First-principles data

B2GP-PLYP-D3(BJ)//ωB97X-D3(BJ) run on CH₃OCF₂ + H⁻ channel of DEA to gaseous CHF₂OCH₃, parent molecule: difluoromethyl methyl ether (remark: not checked against measurements) finished: 0 K thermochemical threshold energy = 3.80 eV
transition-state theory on optB88-vdW//r2SCAN+rVV10 run on amorphous Al2O3 with 7.2 OH per nm², reaction O-H* + Mo(NMe2)4 → O-Mo(NMe2)3* + HNMe2 (Mo(NMe2)4 = tetrakis(dimethylamido)molybdenum) at a full inhibitor layer of (dimethylamino)trimethylsilane (bound by SiMe3(NMe2) + H* → SiC3H9* + C2H7N; 2.7 per nm²), 1.11 nm² cell, gas at 10 Pa (remark: not checked against measurements; one patch of a glass that a learned potential made; the slab has a lower form; with estimated vibrations) finished: base-10 logarithm of the unimolecular rate constant from the adsorbed state in s⁻¹ at 250 °C = -14.1
ωB97M-V/SMD//B3LYP-D4 run on aqueous cleavage of the Si-O bond of Si(OH)2-O in the ring Si(OH)2O(SiH2O)2 (a cluster model of strained SiO2) by F⁻, 3 further explicit waters, etchant at 1 mol/L, associative path (remark: this method missed its lab check) finished: gas-phase electronic component of the free-energy barrier at 25 °C = -115.9 kJ mol⁻¹, ΔΔG‡_solv (continuum model, 25 °C) = 81.6 kJ mol⁻¹, vibrational zero-point term in the activation Gibbs energy at T = 25 °C = 16.3 kJ mol⁻¹, thermal enthalpy part of the Gibbs energy barrier at 25 °C = -5.3 kJ mol⁻¹, entropy term (-TΔS) of the free energy barrier at 25 °C = 66.9 kJ mol⁻¹
scalar-relativistic CCSD(T) run on isolated system of one neutral chromium atom and one neutral indium atom, lowest electronic state found, relative to the separate atoms (remark: not checked against measurements) finished: interaction potential at an internuclear distance of 2.6 Å = -1.051 eV